DFT-r2SCAN predicts that the (001) surface of Sc2Zr3Ge4 (P41212) has a surface energy per unit area of 1.61 J/m^2.
DFT-r2SCAN predicts that the (213̄1) facet of Ce₂NiRh₃ (No. 166) has a surface energy per unit area of 1.46 J/m^2.